Task: estimate the DFT (r2SCAN) result for Sn2Ge8SeS5Te4 in Amm2.
Answer: formation enthalpy -0.11 eV per atom

Q: What does DFT (PBEsol) give for a V_N[0] center (next to 1 Hf and 5 Ti) in HfTi4C2N3 in C2/m (30-site supercell, all Δμ = 0 relative to the elemental phases)?
A: The ΔEf is 2.91 eV.